Calculated properties

Crystal; System; Functional; Remark; Result
interstitial H near the interface of SiO2 on relaxed Si0.25Ge0.75(001); 8.7 Å into the Si0.25Ge0.75 from interface 1, bonded to 1 Ge + 1 Si at charge +1, bonded to 1 Si at charge -1; HSE06 hybrid DFT; "one site in one model; a metastable level; its depth differs with its charge; this method missed its lab check"; "transition level above valence band of amorphous SiO2 (0/-1) 4.58 eV; transition level below conduction band of amorphous SiO2 (0/-1) 2.89 eV"
interstitial O near the SiO₂/Si₀.₅Ge₀.₅(001) interface, with the Si₀.₅Ge₀.₅ strained to Si; depth of 0.3 Å in amorphous SiO₂ from interface 1, 2 Si neighbor(s) in charge state 0, 2 Si neighbor(s) in charge state -2; HSE06 hybrid DFT; "one site in one model; one charge is only metastable; its rebonding leaves an atom further out short of a bond; this method missed its lab check"; "transition level above valence band of amorphous SiO2 (0/-2) 6.01 eV; transition level below conduction band of amorphous SiO2 (0/-2) 1.47 eV"